First-principles data

## YScAlN₃ (space group P3m1)
MACE-MPA-0 (machine-learned potential) results
lowest Γ-point phonon frequency excluding acoustic modes (imaginary reported as negative): 79.12 cm-1

## TiRu₃Al₆ (space group Amm2)
PET-MAD-S 1.6 (machine-learned potential) results
lowest Γ-point phonon frequency excluding acoustic modes (imaginary reported as negative): -86.31 cm-1

## L12 Pt₃Sn (space group Pm3̄m), under 7.5 GPa pressure
r2SCAN meta-GGA results
lowest Γ-point phonon frequency excluding acoustic modes (imaginary reported as negative): 97.44 cm-1

## Cd₂AsI (space group P3m1), +1.5% [0001]/[11̄00] shear strain
PET-OMAD-S+D3(BJ) (machine-learned potential) results
lowest Γ-point phonon frequency excluding acoustic modes (imaginary reported as negative): 34.72 cm-1

## TiPt₇Si₅Ge₃ (space group Pm)
PET-OMat-S (machine-learned potential) results
lowest Γ-point phonon frequency excluding acoustic modes (imaginary reported as negative): 29.89 cm-1

## CsLuS2 (space group R-3m)
DFT (PBE) results
lowest Γ-point phonon frequency excluding acoustic modes (imaginary reported as negative): 53.46 cm-1
direction-averaged optical dielectric constant: 5.078
n_avg (long-wavelength limit, mean over directions): 2.253
birefringence (ne − no): -0.145

## Sn₂BiNbO₆ (space group Pmm2)
MACE-MPA-0 (machine-learned potential) results
lowest Γ-point phonon frequency excluding acoustic modes (imaginary reported as negative): -185.1 cm-1

## GaAlAsSb (space group R3m), under biaxial strain of -2% in the (0001) plane
PET-MAD-S 1.6+D3(BJ) (machine-learned potential) results
lowest Γ-point phonon frequency excluding acoustic modes (imaginary reported as negative): 58.27 cm-1

## SnGeSSe (space group P3m1)
DFT-LDA results
lowest Γ-point phonon frequency excluding acoustic modes (imaginary reported as negative): 52.58 cm-1

## alpha-Ti (space group P6₃/mmc), +3.6% [0001]/[11̄00] shear strain
r2SCAN meta-GGA results
lowest Γ-point phonon frequency excluding acoustic modes (imaginary reported as negative): 143.4 cm-1

## MoSe2, sheet
DFT (PBE) results
lowest Γ-point phonon frequency excluding acoustic modes (imaginary reported as negative): 162.2 cm-1

## Mg₃ZnSe₄ (space group P3m1)
PET-OMAD-S (machine-learned potential) results
lowest Γ-point phonon frequency excluding acoustic modes (imaginary reported as negative): 34.00 cm-1

## BN (space group P6̄m2), under biaxial strain of +3% in the (0001) plane
GFN1-xTB (tight binding) results
lowest Γ-point phonon frequency excluding acoustic modes (imaginary reported as negative): 13.11 cm-1

## InGa₂N₃ (space group I4̄m2)
r2SCAN meta-GGA results
lowest Γ-point phonon frequency excluding acoustic modes (imaginary reported as negative): 126.5 cm-1

## ScGaAl₂N₄ (space group Pm), under biaxial strain of +1.6% in the (001) plane
DFT (PBE) results
lowest Γ-point phonon frequency excluding acoustic modes (imaginary reported as negative): 156.1 cm-1
direction-averaged optical dielectric constant: 5.608
n_avg (long-wavelength limit, mean over directions): 2.368

## Cs₂MgAsI (space group Ima2)
PET-OMat-S (machine-learned potential) results
lowest Γ-point phonon frequency excluding acoustic modes (imaginary reported as negative): 24.09 cm-1